First-principles data

1. bare molybdenum(110), reaction Mo(C6H6)2 → C12H11Mo* + H* (by C-H scission) at a full inhibitor layer of butanethiol (bound by BuSH → C4H9S* + ½ H2; 5.9 per nm²), cell footprint 1.54 nm², gas pressure set to 10 Pa: transition-state theory on optB88-vdW//r²SCAN+rVV10 (remark: not checked against measurements; a structure isn't fully relaxed; from a constrained structure, not a true saddle; the inhibitors move aside, over an unknown barrier; with estimated vibrations) log10 of the reaction probability per surface collision at 250 °C -66.6
2. bare tungsten(110), reaction Hf(NO3)4 → HfN4O12* (with its ring open) at a full inhibitor layer of aniline (bound by aniline → C6H6N* + ½ H2; 2.0 per nm²), cell footprint 1.48 nm², gas pressure set to 10 Pa: transition-state theory on rev-vdW-DF2//r²SCAN+rVV10 (remark: not checked against measurements; from a constrained structure, not a true saddle; with estimated vibrations) log10 of the reaction probability per surface collision at 250 °C 0.0
3. TiN(111) surface with a full O monolayer at bulk-continuation N sites, one in three O present as O-H, reaction O-H* + MoO2Cl2 → O-MoO2Cl* + HCl at a full inhibitor layer of trimethoxy(propyl)silane (bound by Si(nPr)(OMe)3 + H* → SiC5H13O2* + CH4O; 1.8 per nm²), less one molecule per cell,, cell footprint 1.62 nm², gas pressure set to 10 Pa: transition-state theory on r²SCAN+rVV10 (remark: not checked against measurements; from a constrained structure, not a true saddle; the products lie above the transition state; with estimated vibrations) log10 of the reaction probability per surface collision at 400 °C 0.0